Calculated properties

Task: estimate the r2SCAN meta-GGA result for the (100) surface of Cs3H2F (I4/mmm) (4.3 Å thin film).
Answer: electron affinity 0.3 eV

Task: estimate the rSCAN result for the (11-20) surface of SnPb4S4Te (R3m) (4.2 Å thin film).
Answer: electron affinity 3.2 eV

Q: What does r2SCAN+rVV10 give for the (100) surface of Sc2V3O8 (C2/m) (9.9 Å film)?
A: The electron affinity is 1.3 eV.

Task: estimate the r2SCAN meta-GGA result for the (110) surface of Ca3BaGe2 (Pmc21) (4.3 Å thin film).
Answer: electron affinity 2.0 eV

Q: What does DFT (PBEsol) give for the (010) surface of Ba2CN2Br2 (C2/m) (6.9 Å thin film)?
A: The electron affinity is 1.6 eV.

Task: estimate the DFT (PBEsol) result for the (110) surface of Cs2SiH6 (Fm-3m) (8.9 Å thin film).
Answer: electron affinity 2.1 eV

Q: What does DFT (PBEsol) give for a two-dimensional (2D) nanosheet of Mo2SeS3 (remark: doubtful)?
A: The electron affinity is 4.2 eV.

Q: What does LAK give for the (010) surface of Ag2HgSiS3Te (Cm) (11.9 Å film)?
A: The electron affinity is 4.5 eV.

Q: What does rev-vdW-DF2 give for the (010) surface of HgCd2Te3 (Cmc21) (11.9 Å thin film)?
A: The electron affinity is 4.3 eV.

Q: What does r2SCAN+SOC give for the (110) surface of SnCu2S2Se (Cmc21) (17.3 Å thin film)?
A: The electron affinity is 4.9 eV.

Q: What does r2SCAN+D3(BJ) give for the (010) surface of scandium dioxide (ScO2) (C2/m) (10.1 Å thin film)?
A: The electron affinity is 1.5 eV.

Q: What does WC give for the (11-20) surface of RbSbTe2 (R3m) (8.9 Å film)?
A: The electron affinity is 2.8 eV.